First-principles data

We ran GGA-PBEsol on trigonal Pt-Ag compound Pt2Ag in No. 164 and found that its basal-plane ρ_e-ph at room temperature is 7.163 micro-ohm cm, its phonon resistivity ρ_ph parallel to c at room temperature is 9.793 micro-ohm cm, its electron-phonon mass enhancement parameter λ is 0.309 and its electronic MFP λ_e (T = 300 K) is 9.636 nm. When AgCu2AsS4 in I-42m is calculated with HISS, the calculated lowest direct band-gap energy E_dir is 2.198 eV and the direction-averaged hole mass m_h (harmonic mean) is 0.475 m₀. When tetragonal lutetium tantalum oxide (LuTaO4) in No. 88 is calculated with GGA-PBEsol, the E_f is -3.30 eV per atom. We ran HSE on orthorhombic MoSSe in No. 62 and found that its near-Fermi-level density of states (DOS, window half-width ≈ 0.4 eV) is 0.206 states/eV per atom. When monoclinic Sn3GeSe8 in No. 5 is calculated with PBEsol+D3(BJ), the direction-averaged hole mass m_h (harmonic mean) is 0.360 m₀. When trigonal InAl2PAs2 in No. 156 (+1% [0001] uniaxial strain) is calculated with r²SCAN, the average Poisson strain is -0.208 %. When tetragonal Rh-Ni-Al compound RhNi4Al5 in No. 123 is calculated with PET-OMat-S (machine-learned potential), the compression modulus is 164 GPa. We ran HSE on Lu4Te5S in Pm and found that its highest Γ-point phonon frequency of the simulation cell is 255.8 cm⁻¹ and its mixing enthalpy with respect to P21/m Lu2Te3 and P21/m Lu2S3 is 6.402 meV atom⁻¹.